Task: estimate the RPBE result for Hf at the Σ3 (111)[1-10] symmetric tilt grain boundary in fcc Cu (one solute atom per 0.66 nm²) (remark: the same calculation in r2SCAN missed its lab check).
Answer: solute segregation energy to the lowest-energy site from a substitutional site in bulk Cu (negative if bound) 0.04 eV